DFT results

We ran ωB97M-V/SMD//B3LYP-D4 with no outer waters on the aqueous equilibrium [RuO(OH)4] + C2H4O2 ⇌ [RuO2(C2H3O2)(OH)(H2O)] + H2O (ligand, in any protonation state: acetate) (remark: not checked against measurements, and ωB97M-V/SMD's mean absolute error on binding constants is 9.3 log units) and found that its decimal logarithm of the equilibrium constant K at 25 °C is -3.6 and its standard free energy of reaction (ΔG°_r, 25 °C) is 20.3 kJ/mol.

When the aqueous equilibrium [Zr(OH)4(H2O)2] + C6H9N3O2 ⇌ [Zr(C6H8N3O2)(OH)3(H2O)] + 2 H2O (ligand, in any protonation state: L-histidinate) is calculated with PBE0-D3(BJ)/SMD//B3LYP-D4 with 12 explicit outer waters (remark: not checked against measurements, and ωB97M-V/SMD's mean absolute error on binding constants is 2.5 log units), the decimal logarithm of the equilibrium constant K at 25 °C is 3.2.

When the reaction [CrO2(OH)2] + C6H8O7 ⇌ [CrO2(C6H7O7)(OH)] + H2O in aqueous solution (ligand, in any protonation state: citrate) is calculated with PBE0-D3(BJ)/SMD//B3LYP-D4 with no outer waters (remark: not checked against measurements, and ωB97M-V/SMD's mean absolute error on binding constants is 9.3 log units), the decimal logarithm of the equilibrium constant K at 25 °C is -2.7.

We ran ωB97M-V/SMD//B3LYP-D4 with no outer waters and a literature proton hydration energy on the aqueous equilibrium [Hf(OH)4(H2O)2] + H3P2O7⁻ + H⁺ ⇌ [Hf(H2P2O7)(OH)2(H2O)4] (ligand, in any protonation state: pyrophosphate) (remark: not checked against measurements, and ωB97M-V/SMD's mean absolute error on binding constants is 9.3 log units) and found that its decimal logarithm of the equilibrium constant K at 25 °C is 15.7 and its standard free energy of reaction (ΔG°_r, 25 °C) is -89.4 kJ/mol.